Computed values

Calculations on PtSeS (P3m1, No. 156) with rMS-RPBEl (remark: doubtful: it includes the strain energy of another functional's geometry) yield an energy of mixing from PtSe2 and PtS2 in the P-3m1 structure of 14.43 meV/atom.